Task: estimate the DFT-LDA result for a two-dimensional structure of molybdenum diselenide (MoSe2).
Answer: ionisation energy 5.57 eV

Q: What does HSE06@PBE give for a (11-20)-oriented ordered Ga0.75Al0.25N surface in P3m1 (film 4.8 angstroms in thickness)?
A: The ionisation energy is 6.37 eV.

Task: estimate the PBE0@PBE result for a (11-20)-oriented HfAlN2F surface in P-6m2 (film 10.0 angstroms in thickness).
Answer: ionisation energy 5.40 eV

Q: What does DFT-LDA give for a two-dimensional structure of ordered AlSe0.5S0.5?
A: The ionisation energy is 6.02 eV.

Q: What does HSE give for a two-dimensional structure of Bi2Sb4Se3Te6?
A: The ionisation energy is 5.45 eV.

Q: What does GGA-PBEsol give for a two-dimensional structure of PtZrHf2S8?
A: The ionisation energy is 6.21 eV.

Q: What does GGA-PBE give for a two-dimensional structure of ordered Si0.5Ge0.5C?
A: The ionisation energy is 4.94 eV.

Q: What does GGA-PBEsol give for a slab model of the (10-10) surface of zinc sulfide (ZnS) (approximately 10 Å thick)?
A: The ionisation energy is 5.96 eV.

Q: What does RPBE give for a sheet of AlN?
A: The ionisation energy is 5.19 eV.

Q: What does r²SCAN give for a (1 1 0)-oriented zinc blende indium antimonide surface (film 11.7 angstroms in thickness)?
A: The ionisation energy is 4.75 eV.
Measurements on the (110) surface of InSb (F-43m) find an ionisation energy of 4.77 eV (single crystal, (110) face, 300 K, p-type, 5e14 cm-3, photoelectric emission).

Task: estimate the GGA-PBE result for a (1 1 0)-oriented zinc blende indium nitride surface (film 8.9 angstroms in thickness).
Answer: ionisation energy 5.19 eV

Q: What does GGA-PBE give for a two-dimensional structure of CaFCl (remark: doubtful)?
A: The ionisation energy is 6.20 eV.

Q: What does DFT-LDA give for a (0 0 1)-oriented baddeleyite-type NbNO surface (film 10.2 angstroms in thickness)?
A: The ionisation energy is 7.18 eV.

Task: estimate the DFT-LDA result for a (11-20)-oriented InGaSbBi surface in R3m (film 4.5 angstroms in thickness).
Answer: ionisation energy 4.68 eV

Q: What does r²SCAN give for a sheet of SrBiS2F?
A: The ionisation energy is 5.32 eV.

Task: estimate the HSE06@PBE result for a Vac_Te (q = 0) center (site 1 of 4) in a sheet of Sb4AsTe4Br (calculated in a cell of 20 atoms) (remark: doubtful).
Answer: ionisation energy 5.52 eV

Q: What does PBE+D3(BJ) give for a two-dimensional structure of Sn3S5Se in R3 (2 layers thick) (remark: doubtful)?
A: The ionisation energy is 6.63 eV.

Task: estimate the GGA-PBEsol result for a two-dimensional structure of Ge4P2BrCl (remark: doubtful).
Answer: ionisation energy 5.39 eV

Q: What does r2SCAN+D3(BJ) give for a two-dimensional structure of Sb2SeTe2 in R3m (2 layers thick) (remark: doubtful)?
A: The ionisation energy is 4.56 eV.

Task: estimate the GGA-PBE result for a (0 0 1)-oriented rock salt silver chloride surface in Fm-3m (film 16.8 angstroms in thickness).
Answer: ionisation energy 5.57 eV
In the lab, AgCl (Fm-3m) shows an ionisation energy of 6 eV (photoemission threshold).

Q: What does DFT-LDA give for a (0 0 1)-oriented monoclinic hafnium oxide surface in P2_1/c (film 10.3 angstroms in thickness)?
A: The ionisation energy is 7.42 eV.

Task: estimate the LAK result for a (0 1 0)-oriented Zn2CdMgTe4 surface in Cm (film 11.0 angstroms in thickness).
Answer: ionisation energy 5.54 eV

Q: What does HSE06@PBE give for a sheet of BiSbS3?
A: The ionisation energy is 6.29 eV.

Task: estimate the PBE+D3(BJ) result for a (11-20)-oriented CuPt-ordered Ga0.5Al0.5As surface (film 12.2 angstroms in thickness).
Answer: ionisation energy 5.01 eV